Computed values

| crystal | space group | system | functional | result | measured |
|---|---|---|---|---|---|
| zircon-type scandium phosphate | I4₁/amd | uniaxial [100] strain of +2.4%, laterally clamped | r2SCAN | calculated E_g (direct) 5.284 eV | - |
| Al₅AsSb₄ | I4̄ | - | evGW0@r2SCAN | calculated E_g (direct) 2.319 eV | - |
| Al₂In₂STe₃ | P3m1 | ε_biax = +1% in the (0001) plane | rev-vdW-DF2 | calculated E_g (direct) 0.304 eV | - |
| Cu2O | Pn-3m | +6.75% shear strain between [110] and [001] | DD-r2SCANH | calculated E_g (direct) 1.725 eV | unstrained Cu2O (cuprite, Pn-3m): band gap 2.1 eV |
| AgAlMgSe₃ | Cm | - | HSE06 | calculated E_g (direct) 1.922 eV; directionally averaged hole effective mass (harmonic mean) 0.893 mₑ | - |
| sanmartinite (zinc tungstate) | - | - | vdW-DF2 | calculated E_g (direct) 2.984 eV | - |
| Cd₄SeTe₃ | P4̄3m | ε_biax = +1.6% in the (001) plane | TASK | calculated E_g (direct) 1.699 eV | - |
| CrInO₄ | P3̄m1 | fixed MoInO₄ cell | DD-r2SCANH | calculated E_g (direct) 4.838 eV | - |
| AgCsS₃ | C2/c | ε_biax = +1% in the (001) plane | evGW0@r2SCAN | calculated E_g (direct) 3.526 eV | - |
| As₂CaCu₂Sr | P3̄m1 | - | HSE06 | calculated E_g (direct) 1.022 eV | - |
| BGaN₂ | Aem2 | - | rev-vdW-DF2 | calculated E_g (direct) 3.175 eV | - |
| C8H10N2O6 | P1 | +2.4% uniaxial strain along [100], other dimensions held | r2SCAN+D3(BJ) | calculated E_g (direct) 3.284 eV | - |
| chalcopyrite magnesium germanium phosphide | - | ε_biax = +2% in the (001) plane | HSE06 | calculated E_g (direct) 1.931 eV; directionally averaged hole effective mass (harmonic mean) 0.291 mₑ; median optical transition energy 5.309 eV; elastic strain energy 4.467 meV atom⁻¹; average in-plane normal stress (+ tensile, − compressive) 1.635 GPa | unstrained MgGeP2 (sphalerite, F-43m): band gap 2.0 eV |
| Ag₃AlGa₂S₆ | P31c | - | PBEsol | calculated E_g (direct) 1.238 eV | - |
| InAl3Sb3As | P3m1 | - | CAM-B3LYP | calculated E_g (direct) 2.870 eV | - |
| Ag₄Hf₂SSe₅ | Pm | - | HSE06 | calculated E_g (direct) 1.616 eV; median optical transition energy 4.603 eV | - |